formula, space group, functional, volumetric mass density [g cm⁻³], E_compound − E_competing phases [meV/atom], cohesive energy E_c [eV per atom]
NaBa3SnSb, Pmn2_1, r²SCAN+rVV10, 4.72, 33, 3.24